At the rev-vdW-DF2 level, the molybdenum (110) surface with adsorbed NO (1.12 nm² cell) (remark: at best metastable in rev-vdW-DF2; lies above a mixture of thinner and denser layers in rev-vdW-DF2) shows a mean adsorption energy per adsorbate (negative if bound) (15.2 per nm²) of -2.47 eV.

At the RPBE//rev-vdW-DF2 level, the nickel (111) surface with adsorbed CO (0.85 nm² cell) (remark: not checked against measurements; lies above a mixture of thinner and denser layers in rev-vdW-DF2) shows a mean adsorption energy per adsorbate (negative if bound) (10.6 per nm²) of -1.20 eV.

At the r2SCAN+rVV10//rev-vdW-DF2 level, the tungsten (110) surface with adsorbed CH3 (1.14 nm² cell) (remark: at best metastable in rev-vdW-DF2; a forced packing, past saturation) shows a mean adsorption energy per adsorbate (negative if bound) (14.1 per nm²) of -1.23 eV.

At the optB88-vdW//rev-vdW-DF2 level, an adlayer of dmbd on Ru(0001) (1.59 nm² cell, dmbd: 2,3-dimethylbutadiene) (remark: not checked against measurements; a forced packing, past saturation; lies above a mixture of thinner and denser layers in rev-vdW-DF2) shows a mean adsorption energy per adsorbate (negative if bound) (3.1 per nm²) of -1.46 eV.

According to optB88-vdW//rev-vdW-DF2, CH3 adlayer on Si-terminated Mo5Si3(110) (1.01 nm² cell) (remark: not checked against measurements; the surface itself rearranges; at best metastable in rev-vdW-DF2; a forced packing, past saturation) has a mean adsorption energy per adsorbate (negative if bound) (13.9 per nm²) of -1.13 eV.

At the optB88-vdW//rev-vdW-DF2 level, an adlayer of CH3 on Cu(111) (0.9 nm² cell) shows a mean adsorption energy per adsorbate (negative if bound) (1.1 per nm²) of -1.55 eV, a mean adsorption energy per adsorbate (negative if bound) (3.3 per nm²) of -1.57 eV, a mean adsorption energy per adsorbate (negative if bound) (4.4 per nm²) of -1.57 eV, a mean adsorption energy per adsorbate (negative if bound) (5.5 per nm²) of -1.56 eV, a mean adsorption energy per adsorbate (negative if bound) (6.7 per nm²) of -1.55 eV and a mean adsorption energy per adsorbate (negative if bound) (7.8 per nm²) of -1.56 eV.

According to rev-vdW-DF2, an adlayer of chd on Rh(211) (1.78 nm² cell, chd: 1,3-cyclohexadiene) (remark: not checked against measurements; lies above a mixture of thinner and denser layers in rev-vdW-DF2) has a mean adsorption energy per adsorbate (negative if bound) (2.8 per nm²) of -2.22 eV.

According to r2SCAN+rVV10//rev-vdW-DF2, AlCl adlayer on Al-terminated Al3Ti(110) (1.4 nm² cell) (remark: not checked against measurements; the surface itself rearranges) has a mean adsorption energy per adsorbate (negative if bound) (8.6 per nm²) of -2.31 eV and a mean adsorption energy per adsorbate (negative if bound) (11.4 per nm²) of -2.07 eV.

At the rev-vdW-DF2 level, NO adlayer on Si-terminated CoSi2(111) (1.12 nm² cell) (remark: not checked against measurements; the surface itself rearranges; lies above a mixture of thinner and denser layers in rev-vdW-DF2) shows a mean adsorption energy per adsorbate (negative if bound) (3.6 per nm²) of -1.92 eV and a mean adsorption energy per adsorbate (negative if bound) (5.4 per nm²) of -1.91 eV.

At the optB88-vdW//rev-vdW-DF2 level, CH3/RuSi(110), CsCl-type, Ru/Si-terminated surface (0.97 nm² cell) (remark: not checked against measurements; the surface itself rearranges; a forced packing, past saturation) shows a mean adsorption energy per adsorbate (negative if bound) (11.3 per nm²) of -1.37 eV and a mean adsorption energy per adsorbate (negative if bound) (12.3 per nm²) of -1.20 eV.

At the r2SCAN+rVV10//rev-vdW-DF2 level, adsorbed NO on the Al/Rh-terminated (110) surface of RhAl (1.01 nm² cell) (remark: not checked against measurements; lies above a mixture of thinner and denser layers in rev-vdW-DF2) shows a mean adsorption energy per adsorbate (negative if bound) (8.9 per nm²) of -1.46 eV and a mean adsorption energy per adsorbate (negative if bound) (9.9 per nm²) of -1.41 eV.

According to optB88-vdW//rev-vdW-DF2, the CH3 adsorbate layer on the mixed Si–Ti termination of C54 TiSi2(131) (axis convention a < b < c) (1.11 nm² cell) (remark: not checked against measurements; the surface itself rearranges; at best metastable in rev-vdW-DF2) has a mean adsorption energy per adsorbate (negative if bound) (11.8 per nm²) of -1.61 eV.

At the rev-vdW-DF2 level, PF3 adsorbed on Si-terminated tetragonal MoSi2(112) (1.24 nm² cell) (remark: not checked against measurements) shows a mean adsorption energy per adsorbate (negative if bound) (0.8 per nm²) of -0.40 eV, a mean adsorption energy per adsorbate (negative if bound) (1.6 per nm²) of -0.38 eV, a mean adsorption energy per adsorbate (negative if bound) (2.4 per nm²) of -0.35 eV, a mean adsorption energy per adsorbate (negative if bound) (3.2 per nm²) of -0.36 eV and a mean adsorption energy per adsorbate (negative if bound) (4.0 per nm²) of -0.35 eV.

At the r2SCAN+rVV10//rev-vdW-DF2 level, an adlayer of CH3 on Al/Co-terminated CoAl(110) (0.91 nm² cell) (remark: not checked against measurements; a forced packing, past saturation; the slab's lower magnetic state isn't used) shows a mean adsorption energy per adsorbate (negative if bound) (13.2 per nm²) of -0.98 eV.

According to optB88-vdW//rev-vdW-DF2, NO adlayer on Al-terminated RuAl(100) (1.07 nm² cell) (remark: not checked against measurements; at best metastable in rev-vdW-DF2) has a mean adsorption energy per adsorbate (negative if bound) (3.7 per nm²) of -3.32 eV, a mean adsorption energy per adsorbate (negative if bound) (7.4 per nm²) of -3.16 eV and a mean adsorption energy per adsorbate (negative if bound) (8.4 per nm²) of -3.12 eV.

According to RPBE//rev-vdW-DF2, an adlayer of CO on Mo/N-terminated β-Mo2N(001) (1.08 nm² cell) (remark: not checked against measurements; the surface itself rearranges; a forced packing, past saturation) has a mean adsorption energy per adsorbate (negative if bound) (16.7 per nm²) of -0.07 eV.